DFT results

C16H12Cl4N2 in P21/c, No. 14 was studied in r2SCAN+rVV10, where its C 2p electron count per atom (filled states) equals 2.7, its barycentre of the filled part of the C 2p band referenced to the valence band edge E_v equals -5.03 eV, its H 1s electron count per atom (filled states) equals 0.7, its barycentre of the filled part of the H 1s band referenced to the valence band edge E_v equals -5.64 eV, its N 2p electron count per atom (filled states) equals 3.6 and its barycentre of the filled part of the N 2p band referenced to the valence band edge E_v equals -3.08 eV. Within r²SCAN, NiIrIn2 in P4/mmm, No. 123 is found to have a Ni 3d electron count per atom (filled states) of 9.0, a centre of gravity of the occupied Ni 3d states with respect to the Fermi energy of -1.82 eV, an Ir 5d electron count per atom (filled states) of 8.2, a centre of gravity of the occupied Ir 5d states with respect to the Fermi energy of -2.79 eV, an In 5s electron count per atom (filled states) of 1.0 and a centre of gravity of the occupied In 5s states with respect to the Fermi energy of -7.09 eV. Within r²SCAN, CdAl2TeO6 in C2/c, No. 15 is found to have a Te-site V_zz of -35.5 ×10²¹ V/m² and a quadrupole asymmetry parameter for tellurium of 0.55. Cs2LiNp3O12 in R-3m, No. 166 was studied in r²SCAN, where its Cs-site V_zz equals 1.29 ×10²¹ V/m², its quadrupole asymmetry parameter for cesium equals 0.00, its magnitude of the Cs quadrupole coupling constant equals 0.107 MHz, its highest ν_NQR(Cs) equals 0.023 MHz, its Li-site V_zz equals 0.021 ×10²¹ V/m² and its quadrupole asymmetry parameter for lithium equals 0.00.